Computed values

r2SCAN+rVV10 run on PdCo8 (space group I4/mmm, No. 139) finished: average volume per atom = 11.2 Å³ per atom
r2SCAN run on Ga3AsSb2 (space group P3m1, No. 156), at 6 GPa finished: average volume per atom = 24.6 Å³ per atom
WC run on KTlI2 (space group R3m, No. 160), +3% uniaxial strain along [11-20] finished: average volume per atom = 42.7 Å³ per atom
HSE06 run on Al2P (space group P-3m1, No. 164) finished: average volume per atom = 16.8 Å³ per atom
HSE12s run on Au2CdSnTe4 (space group I-42m, No. 121) finished: average volume per atom = 33.2 Å³ per atom
PBEsol run on GeSiN2O (space group Cm, No. 8) finished: average volume per atom = 12.9 Å³ per atom
HSE06 run on CsNa2TaS4 (space group I-42m, No. 121) finished: average volume per atom = 30.0 Å³ per atom
HSE06+D3(BJ) run on TiBr2Cl (space group P1, No. 1) finished: average volume per atom = 26.2 Å³ per atom
MACE-MPA-0 (machine-learned potential) run on TaRhCoZn (space group I-4m2, No. 119), at 10 GPa finished: average volume per atom = 13.4 Å³ per atom
AM05 run on TiCoAl (space group I4mm, No. 107) finished: average volume per atom = 13.2 Å³ per atom
SevenNet-0 (machine-learned potential) run on TaAu4 (space group I4/mmm) (remark: doubtful: it relaxed to a cell whose proportions differ from the given one's by over 8%) finished: average volume per atom = 18.2 Å³ per atom
r2SCAN+SOC run on K2SnH6 (space group P-3m1, No. 164) finished: average volume per atom = 14.3 Å³ per atom
PET-OMat-S+D3(BJ) (machine-learned potential) run on ordered Mg0.5Cd1.5GeO4 (space group R-3m, No. 166) finished: average volume per atom = 12.2 Å³ per atom
optB88-vdW run on AuRhTe2 (space group R-3m) finished: average volume per atom = 27.5 Å³ per atom
PBEsol run on AlPS2Se2 (space group P1, No. 1) finished: average volume per atom = 23.8 Å³ per atom
AM05 run on TiV5 (space group P-3m1, No. 164) finished: average volume per atom = 13.5 Å³ per atom